Calculated properties

1. AuRb5I4 in No. 139: DFT-PBEsol ΔEf -1.32 eV per atom
2. GeSn2S2Se4 in No. 156: DFT-HSE06 (remark: doubtful: it includes the strain energy of another functional's geometry) ΔEf -0.29 eV per atom
3. Al2ZrZn3Ir6 in No. 71: r2SCAN+SOC ΔEf -0.67 eV per atom
4. CsSbO2 in No. 15: DFT-PBEsol ΔEf -1.54 eV per atom
5. Ga2Cu2Te3Se in No. 5: SCAN+rVV10 (remark: doubtful: it includes the strain energy of another functional's geometry) ΔEf -0.31 eV per atom
6. RhMoNb2 in No. 225: DFT-HSE06 (remark: doubtful: it includes the strain energy of another functional's geometry) ΔEf -0.28 eV per atom
7. Pd2Mo3V3 in No. 155: DFT-r2SCAN ΔEf -0.03 eV per atom
8. AgBSe2 in No. 122: r2SCAN+D3(BJ) (remark: doubtful: it includes the strain energy of another functional's geometry) ΔEf -0.13 eV per atom
9. Al2Ga3N2P3 in No. 160: r2SCAN-L ΔEf -0.43 eV per atom
10. Ga3SbNAs3 in No. 25: DFT-HSE06 ΔEf 0.06 eV per atom
11. Al3InAsP3 in No. 160: DFT-HSE06 (remark: doubtful: it includes the strain energy of another functional's geometry) ΔEf -0.59 eV per atom
12. Zr2ScN3 in No. 164: DFT-r2SCAN ΔEf -2.05 eV per atom